DFT results

Au3Ag4 (space group C2/m), (001) surface, 12.5 Å film by r²SCAN+rVV10 -> surface energy 1.19 J/m2
Ti2TaMo2 (space group R-3m), (0001) surface, 4.6 Å film by SCAN+rVV10 -> surface energy 2.55 J/m2